Simulation summary

| compound | space group | system | theory | remark | maximum zone-center phonon frequency (no LO-TO splitting) [cm⁻¹] |
|---|---|---|---|---|---|
| YGa2BN4 | P3m1 | - | DFT (r2SCAN) | without LO-TO splitting | 1184 |
| orthorhombic Ti₂N₂ClBr | Pmm2 | +1.5% biaxial strain in the (001) plane | DFT (LDA) | without LO-TO splitting | 638 |
| trigonal CdGeNAs | P3m1 | - | DFT-PBE | without LO-TO splitting | 655 |
| monoclinic tantalum vanadium oxide (Ta₃VO₁₀) | Pm | - | MACE-MPA-0 (machine-learned potential) | without LO-TO splitting | 897 |